DFT results

r2SCAN+SOC predicts that the (101) surface of Ir3Si (I4/mcm) (10.9 Å film) has a workfunction of 5.09 eV.
HSE06 hybrid DFT gives a (10-10) slab of Y3NiAl3Ge2 (P-62m) (film thickness 6.0 Å) a workfunction of 3.40 eV.
HSE06 hybrid DFT predicts that a (111) slab of Cs2BiF6 (Fm-3m) (film thickness 16.1 Å) has a workfunction of 5.86 eV.
WC gives a (11-20) slab of LiBaP (P-6m2) (film thickness 4.4 Å) a workfunction of 0.68 eV.
r2SCAN+SOC gives a (001) slab of BaPt4Si4 (I4/m) (film thickness 6.9 Å) a workfunction of 4.11 eV.
HSE06 hybrid DFT gives a (10-11) slab of Mo3N2 (R-3c) (film thickness 8.3 Å) a workfunction of 4.07 eV.
GGA-PBEsol predicts that the (010) surface of CoAsS (Pmn21) (9.1 Å film) has a workfunction of 4.63 eV.
r2SCAN meta-GGA predicts that the (101) surface of RhPd4Zn5 (P4/mmm) (11.9 Å film) has a workfunction of 4.26 eV.
HSE06 hybrid DFT gives a (100) slab of Ca2Al3 (Fdd2) (film thickness 12.7 Å) a workfunction of 3.07 eV.
v2-sregTM gives a (110) slab of TaNb2Mo3 (P4/mmm) (film thickness 9.0 Å) a workfunction of 4.57 eV.
HSE06 hybrid DFT gives the (100) surface of Pd2Zn5 (P4/mbm) (4.4 Å film) (remark: doubtful) a workfunction of 4.00 eV.
HSE06 hybrid DFT gives the (010) surface of LaPd2Sn2 (C2/m) (3.4 Å film) a workfunction of 4.03 eV.
GGA-PBEsol predicts that a (11-20) slab of TaTiSi2 (R-3m) (film thickness 5.4 Å) has a workfunction of 4.48 eV.
HISS predicts that the (001) surface of Sc5TiIn6 (Immm) (19.9 Å film) has a workfunction of 3.92 eV.
WC predicts that a (001) slab of HfIn2 (I41/amd) (film thickness 6.7 Å) has a workfunction of 3.90 eV.
GGA-PBEsol predicts that the (110) surface of Ti4CuGa5 (P4/m) (8.8 Å film) has a workfunction of 3.70 eV.
r2SCAN meta-GGA predicts that a (110) slab of RhCo4Ga5 (P4/mmm) (film thickness 8.2 Å) (remark: doubtful) has a workfunction of 4.76 eV.
HSE06 hybrid DFT predicts that a (101) slab of Ta4FeZn (P4/mcc) (film thickness 5.8 Å) has a workfunction of 4.37 eV.
BEEF-vdW predicts that a (311) slab of fluorite-type platinum dialuminide (film thickness 14.2 Å) has a workfunction of 4.58 eV.
r2SCAN+rVV10 predicts that a two-dimensional (2D) nanosheet of MnNb2S6 (C2/m) (1-layer) (remark: not the ground state) has a workfunction of 5.94 eV.
r2SCAN meta-GGA predicts that a (100) slab of PtNi3 (I4/mmm) (film thickness 7.2 Å) has a workfunction of 5.04 eV.
r2SCAN meta-GGA predicts that the (001) surface of Zn2ZrGe2 (Cmcm) (7.6 Å film) has a workfunction of 4.64 eV.
MVS predicts that a (001) film of La3Pt2Cu4 (about 8 Å thick ({10-11} on the underlying hexagonal axes), with Ag for the outermost Cu) has a workfunction of 3.34 eV.
r2SCAN meta-GGA gives a (110) slab of SrGaBi (Pnma) (film thickness 8.4 Å) a workfunction of 3.42 eV.